Simulation summary

Sc8Hf2Zr [P-1], Nb substituting for Sc (next to 2 Hf, 9 Sc and 1 Zr), 1 in 24 by SOGGA11 (remark: doubtful: it includes the strain energy of another functional's geometry) => energy of substitution 0.44 eV
Be2HgZnSe4 [Cm], (010) surface, 9.7 Å film by HSE06 => calculated Eg (direct) 2.572 eV